DFT results

transition-state theory on HSE06-D3(BJ)//r2SCAN+rVV10 predicts that the reaction O-H* + Mo(MeCp)(CO)2(NO) → O-Mo(CO)2(NO)* + MeCpH (Mo(MeCp)(CO)2(NO) = dicarbonyl(methylcyclopentadienyl)(nitrosyl)molybdenum) on OH-terminated amorphous SiO₂ (4.1 OH nm⁻²) (lateral cell area 1.45 nm², under 10 Pa of gas) (remark: r2SCAN+rVV10 missed its lab check on sticking probabilities; one patch of a glass that a learned potential made; the slab has a lower form) has an Arrhenius activation energy of the reaction from the adsorbed state at 250 °C of 1.85 eV, a log10[k(250 °C)/s⁻¹] for the adsorbed precursor state reacting of -3.6, a log10 k_r (reverse reaction, k_r in s⁻¹) at 250 °C of 4.4 and a log10 γ (γ = reaction probability per collision) at 250 °C of -11.1.
ωB97X-D3(BJ) predicts that gaseous Mo(O)H2⁺ (doublet, cation of: dihydridooxomolybdenum) has a vibrational zero-point energy of 0.445 eV.
DD-PBE0 on r2SCAN geometries predicts that a single interstitial K atom in a-SrTiO₃ (Fermi level in the centre of the gap) (remark: not checked against measurements; a learned potential made the glass) has a stable charge state q of 1 e.
binary-encounter-Bethe (BEB) theory on Hartree-Fock orbitals with an ωB97M-V threshold predicts that gaseous BMe2(SMe) (name: (methanethiolato)dimethylborane) (remark: not checked against measurements) has a maximum total ionisation cross section by electron impact of 14.2 Å² and an electron impact energy at maximum σ_ion of 70 eV.
TASK on r2SCAN geometries predicts that SnO2 (P42/mnm) with Cl on 2.08% of the O sites (1.1×10²¹ cm⁻³) (periodic array of neutral dopants, at the undoped r2SCAN lattice, site symmetry mm2, no spin-orbit coupling) (remark: the same calculation in HSE06 missed its lab check; another form is close in energy, and other methods may prefer it) has a rigid-band blue shift of the absorption edge of the undoped host at the same electron density of 1.405 eV, a m*_opt (undoped host, rigid bands, same electron concentration) of 0.414 m0 and an unscreened ħω_p (undoped host, rigid bands, same electron concentration) of 1.96 eV.
HSE06 on r2SCAN+rVV10 geometries predicts that a 3-layer stack of WS2 in AbA BcB AbA stacking (sites lettered from the bottom, anions in capitals, in an applied vertical field D/ε0, positive upward, atoms held fixed) (remark: not checked against measurements) has a computed E_g at -2 V/nm of 1.477 eV, a computed E_g at 0 V/nm of 1.771 eV and a computed E_g at 2 V/nm of 1.476 eV.
r2SCAN+rVV10 predicts that atomic chlorine on bare m-HfO₂(001) (0.95/nm² coverage) (remark: not checked against measurements; the surface is metastable, as it has a lower form; a bond of the surface opens) has an adsorbate binding energy E_b (more negative = stronger binding) of -2.38 eV and an adsorption energy relative to ½ Cl₂ of -1.07 eV.
ωB97X-D3(BJ) predicts that gaseous RhBr2⁻ (triplet, anion of: rhodium dibromide) has a Hirshfeld partial charge on rhodium of -0.02 e, a Hirshfeld charge on each Br atom of -0.49 e, a Hirshfeld N_α − N_β for the Rh atom of 1.82 and a Hirshfeld spin population per Br atom of 0.09.
LC-ωPBE-D3(BJ)/SMD//B3LYP-D4 predicts that Si–O bond cleavage in the silicon oxynitride cluster model Si(NHSiH₃)(OSiH₃)(OH)-OSiH₃ by HF together with H₃O⁺ in aqueous solution (3 extra explicit H2O, [preassociated etchant] = 1 M, associative mechanism) (remark: this method missed its lab check) has a Gibbs free energy barrier at 25 °C (largest rise from the reactants or any preceding minimum) of 41.5 kJ mol⁻¹ and a log10 of the Eyring rate constant per bond (s⁻¹) at 25 °C and 1 M preassociated etchant of 5.5.
RPBE//r2SCAN+rVV10 predicts that the reaction 1/2 H2(g) → H(surface) on aluminum (111) surface, bare before adsorption, with 21.8 × 10¹⁴ H atoms/cm² adsorbed (surface area of 0.83 nm² per cell) (remark: r2SCAN+rVV10 missed its lab check; a rebuilt layer, which a real surface needn't reach) has an average ΔE of reaction over the coverage range from zero to the present coverage of 0.19 eV and a mean ΔE_rxn from 14.5 nm⁻² up to this coverage of 0.17 eV.
PBEsol gives a 2-atom Mo cluster on bare bixbyite In2O3(111) (most stable structure found, including reactions with the surface) (remark: the same calculation in r2SCAN+rVV10 missed its lab check; it reacts with the surface, and a lower structure may well be missing) a binding energy per atom relative to isolated adatoms (positive = bound) of -0.31 eV, an energy per atom relative to the bulk metal of 0.95 eV and an E_bind per atom, free-atom reference (positive = stable) of 6.17 eV.
HSE06 predicts that V_O + 2H near the interface of a-Al₂O₃ on bixbyite In₂O₃(001) (d_int = 1.2 Å (in a-Al₂O₃, from interface #1)) (remark: one site in one model; the passivant doesn't stay bonded at the defect; its depth differs with its charge) has a total spin magnetisation in charge state +4 of 0.00 μ_B.
unimolecular rate theory on CCSD(T)//PBE0-D3(BJ) gives gaseous Al(N(CH3)2)(CH3)2 (10 Pa in 100 Pa of N2) (remark: the same calculation in ωB97M-V missed its lab check on main-group rates) a common logarithm of the total one-step unimolecular decomposition rate constant, in s⁻¹, at 100 °C of -10.3, a common logarithm of the total one-step unimolecular decomposition rate constant, in s⁻¹, at 200 °C of -5.3, a common logarithm of the total one-step unimolecular decomposition rate constant, in s⁻¹, at 300 °C of -2.0, a common logarithm of the total one-step unimolecular decomposition rate constant, in s⁻¹, at 400 °C of 0.3 and a temperature needed for one-step unimolecular decomposition at a total rate of 0.01 s⁻¹ of 300 °C.
rev-vdW-DF2 predicts that an ordered monolayer of the thiol C6H5F9S (R-SH → RS* + H*, R = 1H,1H,2H,2H-perfluorohexyl, H* on a surface anion) on bare α-Al2O3(0001) (2.56 molecules per nm², 1 per cell) (remark: this kind of calculation missed its lab check; such changes were mostly too negative) has a ΔWF upon coating (vacuum-level offset, band bending not included) of 0.16 eV.
HSE06 on r2SCAN+rVV10 geometries predicts that polar orthorhombic (Pca21) Hf0.5Zr0.5O2 with La on 6.25% of the cation sites and compensating vacancies on 1.56% of the O sites ((001) film at 0% biaxial strain, one quasi-random Hf15Zr15La2O63 cell, uniform polarization reversal with the polar and spacer layers swapping roles) (remark: the band's highest image may be no saddle) has a computed E_g (at the transition state) of 5.17 eV.
r2SCAN gives an O vacancy (charge +1; the missing O was bonded to 3 In; nearest metals In at 2.0 Å, In at 2.0 Å, In at 2.2 Å, Ga at 3.5 Å and Zn at 3.7 Å) in In-Ga-Zn oxide (amorphous, 3:1:2 metal atomic ratio) (remark: not checked against measurements; a learned potential made the glass; this form is never the stable one in HSE06) a standard deviation of the full EPR spectrum due to In, Ga and H hyperfine splittings of 203.8 mT, a standard deviation of the full EPR spectrum due to In, Ga and H hyperfine splittings excluding the largest-contributing nucleus of 93.3 mT and a spin-density participation ratio normalised to a cell of about 170 atoms of 0.082.
B2GP-PLYP-D3(BJ)//ωB97X-D3(BJ) predicts that the gas-phase dissociative ionization e⁻ + GeFCl3 → GeCl3 + F⁺ + 2 e⁻ (remark: not checked against measurements) has a thermochemical onset at 0 K of 22.45 eV.
scalar-relativistic r2SCAN predicts that an isolated pair of neutral Nb and I atoms (lowest electronic state found, spin-unrestricted) has an expectation value of the total spin-squared operator S² at r = 0.8 Å of 0.00, an expectation value of the total spin-squared operator S² at r = 0.9 Å of 0.00, an expectation value of the total spin-squared operator S² at r = 1 Å of 2.01, an expectation value of the total spin-squared operator S² at r = 1.1 Å of 2.01, an expectation value of the total spin-squared operator S² at r = 1.2 Å of 0.00 and an expectation value of the total spin-squared operator S² at r = 1.3 Å of 0.00.
ωB97M-V//r2SCAN+rVV10 predicts that 3-hexyne adsorbed on β-Si3N4(0001) with 6.0 NH2 and 6.0 NH per nm² (coverage 0.67 per nm², intact) (remark: not checked against measurements) has an adsorbate binding energy E_b (more negative = stronger binding) of -0.56 eV.
ωB97M-V//ωB97X-D3(BJ) predicts that the RuCl₃⁺ + NH₂ + 2e⁻ channel in electron ionization of gas-phase RuCl₃(NH₂) (remark: not checked against measurements) has a thermochemical onset at 0 K of 12.16 eV.
r2SCAN predicts that the intrinsic SF on (111) in elemental ruthenium in Fm3̄m (2% biaxial tensile strain in the plane) (remark: rough) has an excess volume per unit fault area, ΔV/A of -0.10 Å.
RPBE//r2SCAN+rVV10 predicts that the reaction Ti(acac)3* + F* + Sn(acac)2(g) → Ti(acac)4* + SnF(acac)(g) at a top Ti atom (originally bonded to 4 O and 2 F) on anatase TiO₂(101) after fluorination to 10.3 F nm⁻² (surface area of 1.16 nm² per cell) (remark: not checked against measurements; a state may be metastable; crowded by its periodic images) has a ligand uptake energy (negative = exothermic) of 0.43 eV.
transition-state theory on r2SCAN+rVV10 predicts that MoO2Br2 adsorbed on Cu₂O(100) with 5.6 bridging OH per 100 Å² (model for the native oxide on copper) (A = 1.43 nm² per cell) (remark: not checked against measurements; an electron probably moves on adsorption) has an activation energy of non-dissociative desorption at 250 °C (Arrhenius) of 1.39 eV, a log10(ν_des / s⁻¹) for desorption of the intact molecule at 250 °C of 17.7, a log10(k_des/s⁻¹) for molecular desorption at 150 °C of 1.1, a log10(k_des/s⁻¹) for molecular desorption at 250 °C of 4.3, a log10(k_des/s⁻¹) for molecular desorption at 350 °C of 6.4 and a log10(k_des/s⁻¹) for molecular desorption at 450 °C of 8.0.
PBE0-D3(BJ) predicts that the gas-phase reaction InH2(nPr) → InH + C3H8 (remark: not checked against measurements) has a ΔH_rxn at 298 K of -23.8 kJ mol⁻¹ and a molar reaction entropy Δ_rS_m at 298 K and 1 bar of 119 J/(mol K).
RPBE on r2SCAN geometries gives a single interstitial Bi atom in a-W₂N (initially placed in the largest voids and relaxed, averaged over sites) (remark: not checked against measurements; a learned potential made the glass) an incorporation energy with respect to bulk Bi of 2.11 eV.
r2SCAN+rVV10 gives the reaction Si-O + H2O → Si-OH + H-O of one molecule with one Si-O bond in SiOₓ glass (x = 1.5, simulated as Si₄₄O₆₆) (post-reaction structure for a 1.63 Å scissile bond chosen as representative, where the attacked silicon had 4 O ligands and the leaving oxygen bound 2 Si at 156° to the bond) (remark: the glass is a bond-switching model) a net atomic charge on the attacked Si (Bader) of 3.26 e, a Bader charge on the leaving O atom of -1.46 e, a q_Bader(O of the molecule) of -1.46 e and a Bader charge on the transferred H atom of 0.66 e.
RPBE//rev-vdW-DF2 gives CH₂CH_ad → C₂H₂_ad + H_ad on RhSi(011) (MnP-type, Si-terminated, axes b < a < c) (remark: not checked against measurements) a ΔE_rxn (species adsorbed separately) of 0.26 eV.
r2SCAN gives the 32 In atoms in In-Ga-Zn oxide (amorphous, 4:2:3 metal atomic ratio) (quenched, defect-free, sample ID 3) (remark: not checked against measurements; a learned potential made the glass) an In 1s XPS binding energy shift from the all-In average (initial-state approximation, mean of the 3 sites coordinated to 4 O) of 0.04 eV, an In 1s XPS binding energy shift from the all-In average (initial-state approximation, mean of the 14 sites coordinated to 5 O) of 0.01 eV and an In 1s XPS binding energy shift from the all-In average (initial-state approximation, mean of the 14 sites coordinated to 6 O) of -0.07 eV.
harmonic transition-state theory on RPBE//rev-vdW-DF2 gives the dissociation of adsorbed Ir(CH₃C(O)CC(CH₃)O)(acac) into Ir(acac)* and CH₃C(O)CC(CH₃)O* on Ir(211) (acac: acetylacetonate) a log10 k_fwd (s⁻¹) at 200 °C of 0.7, a log10 k_fwd (s⁻¹) at 300 °C of 2.7, a log10 k_fwd (s⁻¹) at 400 °C of 4.0 and a common logarithm of the rate constant of the back reaction in s⁻¹ per site, at 300 °C and unit coverages of -1.6.
r2SCAN predicts that F substituting for O in monoclinic zirconium oxide (minimum-energy configuration at every charge state) (remark: not checked against measurements) has a relaxation volume for q = +1, E_F at the VBM of -0.4 Å³, a charge-state +1 relaxation volume, Fermi level pinned to the conduction band edge of -0.3 Å³, a linear strain dependence of the formation energy under in-plane biaxial tension on (001), defect charge +1, Fermi level pinned at the valence band edge of 15 meV/% and a rate of change of formation energy with axial tensile strain, stress applied along [100] only, charge +1, electron chemical potential at the valence band maximum of 30 meV/%.
harmonic transition-state theory on optB88-vdW//rev-vdW-DF2 predicts that SiFN(CH₃)₂* → N(CH₃)₂* + SiF* on Si-terminated TaSi₂(101̄2) (remark: the same calculation in rev-vdW-DF2 missed its lab check on barriers) has a log10 k_fwd (s⁻¹) at 200 °C of 9.6, a log10 k_fwd (s⁻¹) at 300 °C of 10.2, a log10 k_fwd (s⁻¹) at 400 °C of 10.7 and a common logarithm of the rate constant of the back reaction in s⁻¹ per site, at 300 °C and unit coverages of 8.7.
B2GP-PLYP-D3(BJ)//ωB97X-D3(BJ) predicts that the electron-induced loss of a singly charged chlorine cation from gas-phase CF₂ClI leaving neutral CF₂I and 2 free electrons (remark: this method's mean absolute error is over its lab check's limit) has a thermochemical onset at 0 K of 16.15 eV.